First-principles data

1. La4SnTe4 (#12): DFT-r2SCAN formation energy -1.67 eV/atom
2. Lu4CuIn3 (#123): DFT-r2SCAN ρ_calc 9.857 g/cm3, ⟨dNN⟩ 3.097 Å, length of lattice vector a 3.417 Å, unit cell dimension c 15.98 Å, mean radius of the first coordination shell around the lutetium site 3.233 Å
3. La3CP (Cmcm): DFT-r2SCAN formation energy -0.78 eV/atom
4. Sn5C3Ge2 (#156), shear strain of +1.12% between the [1-100] and [11-20] directions: WC (remark: doubtful) N(E) within ~0.2 eV of EF 0.172 states/eV per atom
5. KCu2PO4 (I-42m): RPA@r2SCAN formation energy -1.68 eV/atom
6. Au2Cu3 (#166): SOGGA11 (remark: doubtful: it includes the strain energy of another functional's geometry) formation energy 0.00 eV/atom
7. CSe2 (#136), at a pressure of 1.5 GPa: PET-MAD-S 1.6+D3(BJ) (machine-learned potential) incompressibility 14 GPa
8. InAlPSb (P-4m2): PET-OMAD-S (machine-learned potential) modulus of rigidity (Hill average) 26.99 GPa, E_VRH 70.02 GPa, stiffness matrix element C11 101.7 GPa, stiffness matrix element C12 25.42 GPa, stiffness matrix element C13 44.91 GPa, stiffness matrix element C33 83.48 GPa